{"compound": "SiGeP2O", "space_group": "P21", "system": "+0.5% biaxial strain in the (010) plane", "method": "r2SCAN meta-GGA", "effective mass of electrons [mₑ]": 0.44}
{"compound": "Ge3 N8 Si3", "space_group": "R3, #146", "method": "GLLB-SC", "effective mass of electrons [mₑ]": 0.34}
{"compound": "Cs1 K1 Te1", "space_group": "F4̄3m, #216", "method": "DFT (PBEsol)", "effective mass of electrons [mₑ]": 0.31}
{"compound": "InGa3Al2P6", "space_group": "Pm", "system": "+0.5% uniaxial strain along [010]", "method": "r2SCAN meta-GGA", "effective mass of electrons [mₑ]": 0.31}